{"compound": "initial intermediate of acidic (H₃O⁺) hydrolysis of the Si-N bond in the silicon nitride cluster Si(NH₂)₃-NH₂ in water", "system": "1 further explicit water, etchant at 1 mol/L, associative path; at this point: adduct", "method": "B3LYP-D4/C-PCM", "Si(central)–N(leaving) bond length [Å]": 1.957, "new Si–O bond length [Å]": 2.010, "angle between the newly bound group and the leaving group at the reaction center [degrees]": 178}
{"compound": "the fourth transition state in the aqueous cleavage of the Si-N bond of SiF3-NHSi(OH)3 (a cluster model of silicon nitride) by F⁻", "system": "3 further explicit waters, etchant at 1 mol/L, associative path; at this point: Si-N breaks", "method": "B3LYP-D4/C-PCM", "Si(central)–N(leaving) bond length [Å]": 3.015, "imaginary frequency magnitude [cm-1]": 68}
{"compound": "protonolysis reaction Si(CH₃)₄(g) + N₂H₄(g) → Si(CH₃)₃(NHNH₂)(g) + CH₄(g)", "method": "ωB97X-D3(BJ)", "length of the newly formed Si–N bond in the first product [Å]": 1.74, "first-product Mayer bond order for the newly created Si–N bond": 1.11, "Hirshfeld charge of Si in the first product [e]": 0.41, "distance between the newly bonded H and C atoms in the second product [Å]": 1.10, "second-product Mayer bond order for the newly created H–C bond": 1.00}
{"compound": "the second intermediate in the aqueous cleavage of the Si-N bond of Si(NH2)(OH)2-NHSiH3 (a cluster model of silicon nitride) by water (helped by NH3)", "system": "3 further explicit waters, etchant at 1 mol/L, associative path; at this point: adduct", "method": "B3LYP-D4/C-PCM", "Si(central)–N(leaving) bond length [Å]": 1.736}
{"compound": "first transition state in the aqueous cleavage of the Si-N bond of SiF3-N(SiH3)2 (a cluster model of silicon nitride) by water (helped by acetic acid)", "system": "3 further explicit waters, etchant at 1 mol/L, associative path; at this point: Si-O forms", "method": "B3LYP-D4/C-PCM", "Si(central)–N(leaving) bond length [Å]": 1.691, "imaginary frequency magnitude [cm-1]": 132, "r(Si–O, forming) [Å]": 2.342, "entering group–reaction centre–leaving group angle [degrees]": 87}
{"compound": "intermediate no. 3 in the aqueous HF reaction that cleaves the Si-N bond of SiF₃-N(CH₃)₂, a SiCN cluster model", "system": "3 further explicit waters, etchant at 1 mol/L, associative path; at this point: adduct", "method": "B3LYP-D4/C-PCM", "Si(central)–N(leaving) bond length [Å]": 1.979, "new Si–O bond length [Å]": 1.883, "angle between the newly bound group and the leaving group at the reaction center [degrees]": 85}
{"compound": "first intermediate in the aqueous cleavage of the Si-N bond of Si(NH2)2(OH)-NH2 (a cluster model of silicon nitride) by two HF", "system": "3 further explicit waters, etchant at 1 mol/L, its parts already together, associative path; at this point: adduct", "method": "B3LYP-D4/C-PCM", "Si(central)–N(leaving) bond length [Å]": 2.002, "new Si–F bond length [Å]": 1.703, "angle between the newly bound group and the leaving group at the reaction center [degrees]": 179}